{"compound": "PtS2", "space_group": "P-3m1", "system": "+3% uniaxial strain along [1-100], other dimensions held", "method": "PBE+D3(BJ)", "energy relative to the unstrained cell [meV/atom]": 10.60, "uniaxial stress, positive in tension [GPa]": 6.520}
{"compound": "hexagonal CuCaSi", "space_group": "P-62m, hexagonal", "method": "r²SCAN", "calculated band gap [eV]": 0.00}